Computed values

r²SCAN run on ZnH2C4O4 (C2/c) finished: C44 = 11.1 GPa, C55 = 23.4 GPa, C66 = 25.2 GPa, C15 = -22.9 GPa, C25 = 4.3 GPa, C35 = -11.1 GPa
r²SCAN run on Zr6ON (R32) finished: unscreened plasma energy of the conduction electrons = 1.96 eV, minimum unscreened ħω_p over polarizations = 1.88 eV, energy of the lowest-lying plasmon = 15.96 eV, opaque-surface solar absorptance α_sol = 45 %, T_lum (film thickness 10 nm) = 23 %, bandwidth of hyperbolic dispersion = 0.00 eV
r²SCAN run on Co9Te16 (P2/m) finished: density of states at the Fermi energy including spin-orbit interaction = 0.39 per eV per atom
r²SCAN run on KInGe2O6 (C2/c) finished: electron effective mass m* = 0.35 m_0
r²SCAN run on perovskite-type TmRh3B finished: non-4f contribution to the total magnetic moment = 0.46 μB per formula unit, magnetisation excluding the 4f contribution = 0.075 T, spin polarization P at EF (%, excl. 4f moments) = 6
r²SCAN run on Ca6AuN3 (P21/m) finished: formation enthalpy = -0.82 eV/atom
r²SCAN+U run on LaNp2O6 (P-1) finished: average La Bader charge = 2.17 e, average Np Bader charge = 2.65 e, average O Bader charge = -1.24 e
r²SCAN run on ordered SrGa0.5Al1.5 (Pmm2) finished: CIELAB lightness L* = 66, colour parameter a* = 19, CIELAB b* = -10, chroma C* = 21
r²SCAN run on ordered Sr1.5Ca1.5Au2 (Amm2) finished: average Sr Bader charge = 1.29 e, average Ca Bader charge = 1.02 e, average Au Bader charge = -1.73 e
r²SCAN run on Pu2Pt3Si5 (Ibam) finished: g(EF) = 0.49 per eV per atom
r²SCAN run on BaNi2Ga (R-3m) finished: CIELAB lightness L* = 75, colour parameter a* = 0.00, CIELAB b* = -2, chroma C* = 2
r²SCAN run on BaNiRuGe2 (I-4m2) finished: modulus of rigidity = 40.6 GPa, elastic modulus = 102 GPa, Poisson's coefficient ν = 0.26, volumetric mass density = 7.06 g/cm³, bulk modulus = 66.5 GPa, universal anisotropy = 0.98
HSE06 run on SrYGa (Pnma) finished: theoretical band-gap energy = 0.29 eV
r²SCAN+U shifted to the HSE06 gap run on MgCoMn3O8 (C2/m) finished: RI at 589 nm (close to the ab-plane normal) = 2.06, refractive index nb at 589 nm = 2.21, index of refraction at 6° to the a-axis for a wavelength of 589 nm = 2.27
r²SCAN run on MgRhZn (Imma) finished: nearest-neighbour Zn–Zn distance = 2.46 angstrom, NN Rh–Zn separation = 2.52 angstrom, NN Mg–Rh separation = 2.84 angstrom
r²SCAN shifted to the HSE06 gap run on Li2Al2SeS3 (C2) finished: n(0) = 2.07, ε∞ = 4.26, n(589 nm) = 2.13, long-wavelength Δn = 0.024, birefringence at 589 nm = 0.029, Abbe coefficient = 25
r²SCAN run on RhPd7Pt4 (P-3m1) finished: local magnetic moment on Rh = 1.11 Bohr magnetons
r²SCAN run on Hf2Sb (I4/mmm) finished: abs(CQ) for Sb = 145 MHz, max. NQR freq. (Sb) = 43.5 MHz
r²SCAN run on AlTa4Se8 (F-43m) finished: unscreened plasma energy of the conduction electrons = 1.29 eV, energy of the lowest-lying plasmon = 20.61 eV, opaque-surface solar absorptance α_sol = 69 %, T_lum (film thickness 10 nm) = 47 %, absorptive part ε2 of the interband dielectric function averaged from 800 to 2500 nm = 3.7
r²SCAN run on YPt6Cu (P4/mmm) finished: g(EF) = 0.97 per eV per atom
r²SCAN run on Ti3Ir2CuGaAl2 (Amm2) finished: average Ti Bader charge = 1.44 e, average Ir Bader charge = -2.57 e, average Cu Bader charge = -2.01 e, average Ga Bader charge = -0.15 e, average Al Bader charge = 1.48 e
r²SCAN+rVV10 shifted to the HSE06 gap run on Cs3KSe4 (Immm) finished: theoretical E_onset − Eg = 0.47 eV, threshold energy for direct absorption of 10 per micrometer = 4.66 eV, direct absorption coefficient at 589 nm = 0.41 per μm, η_max of an ideal 0.5 μm thick solar cell (direct transitions only) = 12.8 %
r²SCAN run on Ni5Sb2 (C2/m) (remark: metallic, and in good metals electrons carry most of the heat) finished: bulk-to-shear modulus ratio = 2.91, longitudinal acoustic velocity = 5.03 km/s, shear sound velocity = 2.44 km/s, mean sound velocity vm = 2.75 km/s, Debye temperature = 345 K, κ_min = 0.98 W m⁻¹ K⁻¹
r²SCAN run on Ti3MoCo2 (P4/mmm) finished: electron occupation of the 3d subshell per titanium atom = 2.9, centroid of the occupied Ti 3d PDOS (EF = 0) = -2.01 eV, electron occupation of the 4d subshell per molybdenum atom = 5.6, centroid of the occupied Mo 4d PDOS (EF = 0) = -1.93 eV, electron occupation of the 3d subshell per cobalt atom = 7.8, centroid of the occupied Co 3d PDOS (EF = 0) = -2.44 eV